First-principles data

CuHg2GaSe4 (I-42m), temperature: 300, mass of: Hg, mass: 65.4 by Boltzmann equation in r2SCAN+rVV10, with Hg's mass set to 65.4 -> average frequency-normalised phonon broadening at 300 K from Boltzmann transport in r2SCAN with a modified mass for one element 6.40 %, relative coherence contribution to the lattice thermal conductivity at 300 K (BTE, r2SCAN, one element's mass changed) 13.00 %, r2SCAN BTE 4ph share of heat-carrying phonon scattering at T = 300 K with mass substitution on one element 32.0 %, mean free path above which phonons carry half of the heat at 300 K (Boltzmann transport equation, r²SCAN, altered mass for one element) 8.7 nm
La2GaTe (Cmcm), temperature: 300, mass of: Te, mass: 64.0 by Boltzmann equation in r2SCAN+rVV10, with Te's mass set to 64 -> average frequency-normalised phonon broadening at 300 K from Boltzmann transport in r2SCAN with a modified mass for one element 1.61 %, relative coherence contribution to the lattice thermal conductivity at 300 K (BTE, r2SCAN, one element's mass changed) 2.21 %, r2SCAN BTE 4ph share of heat-carrying phonon scattering at T = 300 K with mass substitution on one element 9.7 %, mean free path above which phonons carry half of the heat at 300 K (Boltzmann transport equation, r²SCAN, altered mass for one element) 34.4 nm
K2MnSe2 (Ibam), temperature: 300, mass of: K, mass: 133.0 by Boltzmann equation in r2SCAN, with K's mass set to 133 -> average frequency-normalised phonon broadening at 300 K from Boltzmann transport in r2SCAN with a modified mass for one element 3.61 %, relative coherence contribution to the lattice thermal conductivity at 300 K (BTE, r2SCAN, one element's mass changed) 10.77 %, r2SCAN BTE 4ph share of heat-carrying phonon scattering at T = 300 K with mass substitution on one element 12.9 %, mean free path above which phonons carry half of the heat at 300 K (Boltzmann transport equation, r²SCAN, altered mass for one element) 15.3 nm
CrP2O7 (P21), temperature: 300, mass of: Cr, mass: 200.0 by Boltzmann equation in r2SCAN, with Cr's mass set to 200 -> average frequency-normalised phonon broadening at 300 K from Boltzmann transport in r2SCAN with a modified mass for one element 1.63 %, relative coherence contribution to the lattice thermal conductivity at 300 K (BTE, r2SCAN, one element's mass changed) 5.29 %, r2SCAN BTE 4ph share of heat-carrying phonon scattering at T = 300 K with mass substitution on one element 18.2 %, mean free path above which phonons carry half of the heat at 300 K (Boltzmann transport equation, r²SCAN, altered mass for one element) 32.6 nm
In5SnAs3Te (P1), temperature: 300, mass of: As, mass: 121.8 by Boltzmann equation in r2SCAN+rVV10, with As's mass set to 121.8 -> average frequency-normalised phonon broadening at 300 K from Boltzmann transport in r2SCAN with a modified mass for one element 1.16 %, relative coherence contribution to the lattice thermal conductivity at 300 K (BTE, r2SCAN, one element's mass changed) 1.59 %, r2SCAN BTE 4ph share of heat-carrying phonon scattering at T = 300 K with mass substitution on one element 15.7 %, mean free path above which phonons carry half of the heat at 300 K (Boltzmann transport equation, r²SCAN, altered mass for one element) 152.0 nm
Sc3CrO6 (R-3), temperature: 300, mass of: Cr, mass: 192.2 by Boltzmann equation in r2SCAN, with Cr's mass set to 192.2 -> average frequency-normalised phonon broadening at 300 K from Boltzmann transport in r2SCAN with a modified mass for one element 1.10 %, relative coherence contribution to the lattice thermal conductivity at 300 K (BTE, r2SCAN, one element's mass changed) 3.66 %, r2SCAN BTE 4ph share of heat-carrying phonon scattering at T = 300 K with mass substitution on one element 2.0 %, mean free path above which phonons carry half of the heat at 300 K (Boltzmann transport equation, r²SCAN, altered mass for one element) 133.6 nm
Mg2VO3 (P-3m1), temperature: 300, mass of: Mg, mass: 50.9 by Boltzmann equation in r2SCAN, with Mg's mass set to 50.9 -> average frequency-normalised phonon broadening at 300 K from Boltzmann transport in r2SCAN with a modified mass for one element 1.13 %, relative coherence contribution to the lattice thermal conductivity at 300 K (BTE, r2SCAN, one element's mass changed) 1.06 %, r2SCAN BTE 4ph share of heat-carrying phonon scattering at T = 300 K with mass substitution on one element 4.3 %, mean free path above which phonons carry half of the heat at 300 K (Boltzmann transport equation, r²SCAN, altered mass for one element) 57.2 nm
Mn2In2O7 (Fd-3m), temperature: 300, mass of: In, mass: 175.0 by Boltzmann equation in r2SCAN, with In's mass set to 175 -> average frequency-normalised phonon broadening at 300 K from Boltzmann transport in r2SCAN with a modified mass for one element 4.70 %, relative coherence contribution to the lattice thermal conductivity at 300 K (BTE, r2SCAN, one element's mass changed) 28.00 %, r2SCAN BTE 4ph share of heat-carrying phonon scattering at T = 300 K with mass substitution on one element 16.0 %, mean free path above which phonons carry half of the heat at 300 K (Boltzmann transport equation, r²SCAN, altered mass for one element) 12.1 nm
Er2AlS (Cmcm), temperature: 300, mass of: S, mass: 96.0 by Boltzmann equation in r2SCAN, with S's mass set to 96 -> average frequency-normalised phonon broadening at 300 K from Boltzmann transport in r2SCAN with a modified mass for one element 1.48 %, relative coherence contribution to the lattice thermal conductivity at 300 K (BTE, r2SCAN, one element's mass changed) 1.66 %, r2SCAN BTE 4ph share of heat-carrying phonon scattering at T = 300 K with mass substitution on one element 6.2 %, mean free path above which phonons carry half of the heat at 300 K (Boltzmann transport equation, r²SCAN, altered mass for one element) 53.2 nm
Zn2Al4Si5O18 (Cccm), temperature: 300, mass of: Zn, mass: 24.3 by Boltzmann equation in r2SCAN, with Zn's mass set to 24.3 -> average frequency-normalised phonon broadening at 300 K from Boltzmann transport in r2SCAN with a modified mass for one element 2.06 %, relative coherence contribution to the lattice thermal conductivity at 300 K (BTE, r2SCAN, one element's mass changed) 20.31 %, r2SCAN BTE 4ph share of heat-carrying phonon scattering at T = 300 K with mass substitution on one element 11.0 %, mean free path above which phonons carry half of the heat at 300 K (Boltzmann transport equation, r²SCAN, altered mass for one element) 42.3 nm
Y2GaTe (R-3m), temperature: 300, mass of: Te, mass: 300.0 by Boltzmann equation in r2SCAN, with Te's mass set to 300 -> average frequency-normalised phonon broadening at 300 K from Boltzmann transport in r2SCAN with a modified mass for one element 1.39 %, relative coherence contribution to the lattice thermal conductivity at 300 K (BTE, r2SCAN, one element's mass changed) 1.81 %, r2SCAN BTE 4ph share of heat-carrying phonon scattering at T = 300 K with mass substitution on one element 4.7 %, mean free path above which phonons carry half of the heat at 300 K (Boltzmann transport equation, r²SCAN, altered mass for one element) 21.1 nm
ZnMnGa4S8 (P-4), temperature: 300, mass of: Ga, mass: 27.0 by Boltzmann equation in r2SCAN+rVV10, with Ga's mass set to 27 -> average frequency-normalised phonon broadening at 300 K from Boltzmann transport in r2SCAN with a modified mass for one element 0.80 %, relative coherence contribution to the lattice thermal conductivity at 300 K (BTE, r2SCAN, one element's mass changed) 1.00 %, r2SCAN BTE 4ph share of heat-carrying phonon scattering at T = 300 K with mass substitution on one element 7.0 %, mean free path above which phonons carry half of the heat at 300 K (Boltzmann transport equation, r²SCAN, altered mass for one element) 130.1 nm